First-principles data

r2SCAN gives the (1 1 0) surface plane of Ti2NbO6 (space group P42/mnm) a surface energy of 0.68 J/m².
r2SCAN predicts that the (0 1 0) surface plane of Sc6Ni2N (space group P21/c) (no spin) has a surface energy of 1.42 J/m².
r²SCAN+rVV10 predicts that the (11-23) surface plane of Hf2CuAl3 (space group R-3m) has a surface energy of 2.19 J/m².
r2SCAN gives the (0 1 0) surface plane of ScAgAl2 (space group Pnma) a surface energy of 1.34 J/m².
r2SCAN gives the (1 1 4) surface plane of LaZnPO (space group P4/nmm) a surface energy of 0.92 J/m².
r2SCAN gives the (1 0 7) surface plane of Nb8V (space group I4/mmm) a surface energy of 2.29 J/m².
r²SCAN+rVV10 gives the (0 4 1) surface plane of Zn3In2Te6 (space group C2) a surface energy of 0.50 J/m².
r2SCAN predicts that the (210) surface of FeCrTeO6 (space group P-421m) (remark: may be polar) has a surface energy of 1.30 J/m².
r²SCAN+U+rVV10 predicts that the (1 0 1) surface plane of Rb3Mn2Cl7 (space group I4/mmm) has a surface energy of 0.33 J/m².
r2SCAN gives the (10-11) surface plane of La2Mg2Al15 (space group R-3m) a surface energy of 0.93 J/m².
r2SCAN gives the (0001) surface plane of CsScW2O8 (space group P-3m1) (remark: may be polar) a surface energy of 0.75 J/m².
r2SCAN predicts that the (110) surface of SnSi2O6 (space group C2/c) has a surface energy of 1.08 J/m².